Computed values

Calculations on V₂CPb in P6₃/mmc, no. 194 with HSE yield an incompressibility of 134 GPa.
With r²SCAN, we obtain for InAl₄As₃Sb₂ in Imm2, no. 44 an incompressibility of 63 GPa.
With PET-OMAD-S (machine-learned potential), we obtain for Ga₂AlP₂N in I4̄m2, no. 119 an incompressibility of 103 GPa.
With PET-OMAD-S (machine-learned potential), we obtain for ScIrZn₂ in I4/mmm, no. 139 an incompressibility of 142 GPa.
With MACE-MPA-0 (machine-learned potential), we obtain for LiZn₂ScO₄ in I4̄2m, no. 121 an incompressibility of 101 GPa.
Calculations on EuZn₂GaSi in I4mm, no. 107 with GGA-PBEsol yield an incompressibility of 77 GPa.
Calculations on TiV₂Ru in Immm, no. 71 with PET-MAD-S 1.6 (machine-learned potential) yield an incompressibility of 175 GPa.
With PET-OMat-S (machine-learned potential), we obtain for GaAl₆BN₈ in P4̄m2, no. 115 an incompressibility of 200 GPa.
With PET-OMAD-S (machine-learned potential), we obtain for MoTa2VC2 in Pm an incompressibility of 240 GPa.
With HSE, we obtain for Sc₄AsP₂Te in Cmmm, no. 65 an incompressibility of 93 GPa.
With LDA, we obtain for TaAl in P6̄m2, no. 187 an incompressibility of 169 GPa.
With GGA-PBEsol, we obtain for NiGa₂Al₆ in P6̄2m, no. 189 an incompressibility of 89 GPa.